compound  symmetry  case  functional  result
NbMnB3  Cmcm  (150) surface  RPBE  adsorption energy of H by RPBE -0.33 eV; adsorption energy of OH by RPBE -1.04 eV; adsorption energy of H less that of OH by RPBE 0.71 eV
B2 TiRu  Pm-3m  (210) surface  DFT-r2SCAN  surface energy 3.0 J/m2